First-principles data

DFT-PBEsol gives the Ga₃NiSr(1 0 0) surface in I4mm (4.3 Å film) a surface energy per unit area of 1.05 J m-2. BEEF-vdW gives HgRh₃PdLa in R3m a volume of 18.9 Å3/atom. DFT-PBEsol predicts that the (10-11) surface of InSnBr3 in R-3 (12.8 Å film) has an ionisation energy of 5.30 eV. DFT (r2SCAN) predicts that Ba3Ca3As4P2 in R32 has a hole effective mass m_h* harmonically averaged over directions of 0.709 m₀, a G_Hill of 26.30 GPa, a modulus of elasticity (Hill average) of 65.71 GPa, an energy relative to the composition-weighted average of BaCaAs₂ and BaCaP₂ in their P6̄m2 forms of 7.728 meV/atom, a ν_H of 0.249 and a longitudinal wave speed c_L in a polycrystal of 4.425 km/s. HSEsol predicts that the Pb₅S₂SeTe₂(0 1 0) surface in Imm2 (9.3 Å film) has a CBM depth below vacuum of 3.62 eV. r2SCAN+D4 predicts that LaBa₃O₄ in I4/mmm has a DOS near E_F (about ±0.2 eV) of 0.232 states/eV per atom. r2SCAN+rVV10+SOC gives GaIr₄Y₂Ge₃ in P4̄m2 a DOS near E_F (about ±0.4 eV) of 0.474 states/eV per atom. HSE12s gives a 2D sheet of MnTiS₄ in P2/m (1 layer) a maximum atom-resolved spin moment of 3.640 Bohr magnetons. hybrid DFT (HSE06) gives Mo-site vanadium in FeCr₃Mo₂ in R3̄m (1 in 8) (remark: doubtful: the cell isn't fully relaxed) a DOS near E_F (about ±0.4 eV) of 0.737 states/eV per atom. PET-OMat-S+D3(BJ) (machine-learned potential) gives InSbSSe₂ in P3m1 a volume of 24.9 Å3/atom. DFT-PBEsol predicts that ZrAg₂K₂S₄ in C2 has a unit cell dimension a of 5.945 Å, a b-axis length of 12.98 Å and a unit-cell edge length c of 5.930 Å. rev-vdW-DF2 predicts that Se-site Cl (6-fold site) in As₈Se₃ in R3̄m (1 in 12) has a DOS near E_F (about ±0.4 eV) of 0.233 states/eV per atom. hybrid DFT (HSE06) predicts that the (010) surface of Ge5Si3C2 in Imm2 (7.3 Å film) has a DOS near E_F (about ±0.2 eV) of 0.150 states/eV per atom. PBEsol+D3 gives a 2D sheet of SiP₂ a CBM depth below vacuum of 4.32 eV. vdW-DF-C09 gives Ba3ZnHgP4 in Cm a computed bandgap energy of 0.00 eV. DFT (r2SCAN) gives a (110) film of PdCd (about 11 Å thick, with Zn for the outermost Cd) (remark: doubtful) a DOS near E_F (about ±0.2 eV) of 0.389 states/eV per atom.